Q: What does r2SCAN-D4/SMD//B3LYP-D4 give for the aqueous oxidation of the Si-Si bond of SiH(OH)-Si on an edge of a ten-atom cage cut from silicon and capped with H, as on a (100) face (a cluster model of silicon) by peracetic acid (3 further explicit waters, etchant at 1 mol/L, multistep oxidation) (remark: this method missed its lab check; the change with temperature is unreliable; a lower path may exist)?
A: The log10 k (Eyring, per bond, k in s⁻¹, 80 °C, 1 M etchant) is 2.3.

Q: What does ωB97M-V/C-PCM//B3LYP-D4 give for the aqueous cleavage of the Ge-Si bond of Ge(OSiH3)(SiH3)2-SiH3 (a cluster model of SiGe under its native oxide) by F⁻ (3 further explicit waters, etchant at 1 mol/L, associative path) (remark: this method missed its lab check; the change with temperature is unreliable; ωB97M-V's barriers for Ge and SiGe are far above those from measured etch rates)?
A: The log10 k (Eyring, per bond, k in s⁻¹, 80 °C, 1 M etchant) is -9.0.

Task: estimate the PBE0-D3(BJ)/SMD//B3LYP-D4 result for the aqueous cleavage of the Si-Br bond of SiH(SiH3)2-Br (a cluster model of silicon after a halogen's etch) by water (3 further explicit waters, in pure water, associative path) (remark: this method missed its lab check; the change with temperature is unreliable; rough, as its top isn't a saddle).
Answer: per-bond log10 TST rate (rate in s⁻¹) in water alone at T = 80 °C 8.3 and per-bond log10 TST rate (rate in s⁻¹) in water alone at T = 160 °C 7.8

Q: What does DLPNO-CCSD(T)/CBS//B3LYP-D4 plus ωB97M-V/SMD solvation give for the aqueous oxidation of the Si-H bond of SiH2(SiH3)-H (a cluster model of silicon) by H2O2 (3 further explicit waters, etchant at 1 mol/L, one-step oxidation) (remark: this method missed its lab check; the change with temperature is unreliable)?
A: The log10 k (Eyring, per bond, k in s⁻¹, 80 °C, 1 M etchant) is -10.4.

Q: What does PBE0-D3(BJ)/SMD//B3LYP-D4 give for Ga-N bond breaking by HCl(aq) in GaN modeled as a Ga(OH)$_2$(H$_2$O)-NH$_2$ cluster (3 further explicit waters, etchant at 1 mol/L, its parts already together, a path on which the metal first binds the new group) (remark: this method missed its lab check; the change with temperature is unreliable; the metal has fewer neighbors than in many solids, so may react far more easily than its film; the metal may hold too few waters; ωB97M-V's barriers on metals are below measured ones)?
A: The log10 k (Eyring, per bond, k in s⁻¹, 80 °C, 1 M preassociated etchant) is 6.5.

Q: What does PBE0-D3(BJ)/SMD//B3LYP-D4 give for the aqueous cleavage of the Ga-N bond of GaCl2(H2O)-NH2 (a cluster model of GaN) by HBr (3 further explicit waters, etchant at 1 mol/L, its parts already together, a path on which the metal first binds the new group) (remark: this method missed its lab check; the change with temperature is unreliable; the metal has fewer neighbors than in many solids, so may react far more easily than its film; the metal may hold too few waters; ωB97M-V's barriers on metals are below measured ones)?
A: The log10 k (Eyring, per bond, k in s⁻¹, 80 °C, 1 M preassociated etchant) is 5.0.

Q: What does PBE0-D3(BJ)/SMD//B3LYP-D4 give for Ge–Si bond cleavage in Ge(SiH$_3$)(OH)$_2$-SiH$_3$ (SiGe cluster model) by HF with HCl in aqueous solution (3 further explicit waters, etchant at 1 mol/L, its parts already together, associative path) (remark: this method missed its lab check; the change with temperature is unreliable; ωB97M-V's barriers for Ge and SiGe are far above those from measured etch rates)?
A: The log10 k (Eyring, per bond, k in s⁻¹, 80 °C, 1 M preassociated etchant) is -10.8.

Task: estimate the r2SCAN-D4/SMD//B3LYP-D4 result for HF$_2$⁻-mediated Si–O bond scission in the SiO$_2$ model cluster Si(OH)$_2$F-OSi(OH)$_3$ in water (3 further explicit waters, etchant at 1 mol/L, associative path) (remark: this method missed its lab check; the change with temperature is unreliable).
Answer: log10 k (Eyring, per bond, k in s⁻¹, 80 °C, 1 M etchant) 6.0

Q: What does PBE0-D3(BJ)/SMD//B3LYP-D4 give for aq. HO$_2$⁻ oxidation of SiF$_3$-Si(SiH$_3$)$_3$ (Si-Si bond, Si cluster model) (3 further explicit waters, etchant at 1 mol/L, multistep oxidation) (remark: this method missed its lab check; the change with temperature is unreliable)?
A: The log10 k (Eyring, per bond, k in s⁻¹, 80 °C, 1 M etchant) is 7.6.

Task: estimate the ωB97M-V/C-PCM//B3LYP-D4 result for the aqueous cleavage of the Si-O bond of Si(OH)3-OHf(OH)3 (a cluster model of a silicate of Hf) by F⁻ (3 further explicit waters, etchant at 1 mol/L, associative path) (remark: this method missed its lab check; the change with temperature is unreliable; the metal has fewer neighbors than in many solids, so may react far more easily than its film; the metal may hold too few waters; forms with a further bridge, which can be much lower, were left out).
Answer: log10 k (Eyring, per bond, k in s⁻¹, 80 °C, 1 M etchant) 2.1

Q: What does LC-ωPBE-D3(BJ)/SMD//B3LYP-D4 give for HF$_2$⁻-mediated Ge–Si bond scission in the SiGe model cluster Ge(SiH$_3$)(OH)$_2$-SiH$_3$ in water (1 further explicit water, etchant at 1 mol/L, associative path) (remark: this method missed its lab check; the change with temperature is unreliable; rough, as its top isn't a saddle; with so few waters the separated reactants lie too high, so the etchant seems too reactive; ωB97M-V's barriers for Ge and SiGe are far above those from measured etch rates)?
A: The log10 k (Eyring, per bond, k in s⁻¹, 80 °C, 1 M etchant) is -10.7.

Task: estimate the r2SCAN-D4/SMD//B3LYP-D4 result for aqueous-phase Ge-O bond scission by HCl in the SiGe oxide model cluster Ge(OH)$_3$-OSiH$_3$ (3 further explicit waters, etchant at 1 mol/L, its parts already together, associative path) (remark: this method missed its lab check; the change with temperature is unreliable).
Answer: log10 k (Eyring, per bond, k in s⁻¹, 80 °C, 1 M preassociated etchant) 6.2

Q: What does ωB97M-V/C-PCM//B3LYP-D4 give for aqueous Si–N bond cleavage in Si(NHSiH$_3$)$_2$F-NHSiH$_3$ (Si3N4 cluster model) by H2O with the assistance of H$_2$SO$_4$ (3 further explicit waters, etchant at 1 mol/L, its parts already together, associative path) (remark: this method missed its lab check; the change with temperature is unreliable; ωB97M-V's Si-N barriers are far below those from measured etch rates)?
A: The log10 k (Eyring, per bond, k in s⁻¹, 80 °C, 1 M preassociated etchant) is -1.6 and the log10 k (Eyring, per bond, k in s⁻¹, 160 °C, 1 M preassociated etchant) is 0.8.

Task: estimate the PBE0-D3(BJ)/SMD//B3LYP-D4 result for the aqueous cleavage of the Si-N bond of Si(OSiH3)3-NHSiH3 (a cluster model of silicon oxynitride) by acid hydrolysis with H3O⁺ (3 further explicit waters, etchant at 1 mol/L, associative path) (remark: this method missed its lab check; the change with temperature is unreliable; ωB97M-V's Si-N barriers are far below those from measured etch rates).
Answer: log10 k (Eyring, per bond, k in s⁻¹, 80 °C, 1 M etchant) 2.4 and log10 k (Eyring, per bond, k in s⁻¹, 160 °C, 1 M etchant) 2.5

Task: estimate the ωB97M-V/C-PCM//B3LYP-D4 result for the H$_3$PO$_4$-assisted aqueous reaction Si(OSiH$_3$)$_2$(NH$_2$)-NHSiH$_3$ + H2O (Si–N cleavage, Si oxynitride cluster model) (3 further explicit waters, etchant at 1 mol/L, associative path) (remark: this method missed its lab check; the change with temperature is unreliable; probably overstates the barrier, as another protonated group would leave first; ωB97M-V's Si-N barriers are far below those from measured etch rates).
Answer: log10 k (Eyring, per bond, k in s⁻¹, 80 °C, 1 M etchant) 5.0 and log10 k (Eyring, per bond, k in s⁻¹, 160 °C, 1 M etchant) 4.9

Task: estimate the LC-ωPBE-D3(BJ)/SMD//B3LYP-D4 result for the breaking of the Si-N bond by H$_2$F$_3$⁻(aq) in SiN_x modeled as the cluster Si(OH)$_3$-NHSiH$_3$ (3 further explicit waters, etchant at 1 mol/L, associative path) (remark: this method missed its lab check; the change with temperature is unreliable; ωB97M-V's Si-N barriers are far below those from measured etch rates).
Answer: log10 k (Eyring, per bond, k in s⁻¹, 80 °C, 1 M etchant) 2.5